Computed values

Within LDA, LuAl2GaO6 (R3) is found to have a me* of 0.37 mₑ.
BaAlSiH (P3m1) (+1% biaxial strain in the (0001) plane, other dimensions held) was studied in LDA, where its me* equals 0.25 mₑ.
LaTaO4 (P2/c) (-0.5% uniaxial strain along [001]) was studied in r2SCAN+rVV10, where its me* equals 1.56 mₑ.
MgCd2HgTe4 (Cm) was studied in GLLB-SC, where its me* equals 0.10 mₑ.
rock-salt potassium iodide was studied in r²SCAN, where its me* equals 0.34 mₑ. In the lab, it shows an electron mass of 0.4 m_e (band mass, cyclotron resonance).
Within PBE, Al4P3As (R3m) (uniaxial strain ε = -1% along [1-100]) (remark: doubtful) is found to have a me* of 0.33 mₑ.
rock-salt sodium iodide was studied in LDA, where its me* equals 0.24 mₑ.
WMo3S4Se4 (P3m1) was studied in GFN1-xTB (tight binding) (remark: doubtful: it relaxed to a cell whose proportions differ from the given one's by over 8%), where its me* equals 0.86 mₑ.